In experiments on unstrained GeS2 (phase not stated), the band gap is 3.4 eV. When GeS2 (space group P42/nmc) (-4.5% biaxial strain in the (001) plane, other dimensions held) is calculated with HSE06@PBE, the theoretical VBM–CBM gap is 2.43 eV.

We ran r2SCAN meta-GGA on WCoCuAl (space group P4mm) (+2% uniaxial strain along [100]) and found that its theoretical VBM–CBM gap is 0.00 eV.

When RbOH (space group P21/m) is calculated with GW (G0W0 from PBEsol), the theoretical VBM–CBM gap is 5.73 eV.

When Ag2ClBr (space group P4/mmm) is calculated with DFT-LDA, the theoretical VBM–CBM gap is 0.34 eV.